Simulation summary

At the HSE level, a Si-for-N substitution (Si_N) in Li7AuN2 [Cmmm] (site fraction 1/12) (remark: doubtful) shows a net spin moment of the cell of 0.250 μB and a largest spin moment on one atom of 0.021 μB.